aqueous species TeF6²⁻, singlet state, octahedral geometry | ωB97M-V/SMD//B3LYP-D4 with no outer waters | highest occupied orbital eigenvalue εH: -8.914 eV | E(LUMO) (may correspond to a diffuse state): 0.799 eV | continuum solvation energy: -793.5 kJ/mol | dipole moment (origin at the center of mass): 0.04 D
[Co(C2F3O2)(H2O)5]+ in water, octahedral, quartet, ligand bound by 1 carboxyl O; ligand, in any protonation state: trifluoroacetate | ωB97M-V/SMD//B3LYP-D4 with no outer waters | highest occupied orbital eigenvalue εH: -10.355 eV | E(LUMO) (may correspond to a diffuse state): 0.433 eV | continuum solvation energy: -395.3 kJ/mol | dipole moment (origin at the center of mass): 23.10 D
neutral complex [Zn(H3SiO4)(OH)(H2O)4] in water, octahedral, singlet, ligand bound by 1 O, protonated at O ×3; ligand, in any protonation state: silicate | ωB97M-V/SMD//B3LYP-D4 with no outer waters | highest occupied orbital eigenvalue εH: -9.976 eV | E(LUMO) (may correspond to a diffuse state): 0.443 eV | continuum solvation energy: -202.4 kJ/mol | total dipole μ_tot: 11.97 D
aqueous-phase C10H9N2⁺, singlet, protonated at ring N; ligand, in any protonation state: 2,2′-bipyridine | ωB97M-V/SMD//B3LYP-D4 with no outer waters | highest occupied orbital eigenvalue εH: -9.412 eV | E(LUMO) (may correspond to a diffuse state): -0.605 eV | continuum solvation energy: -214.5 kJ/mol | dipole moment (origin at the center of mass): 4.76 D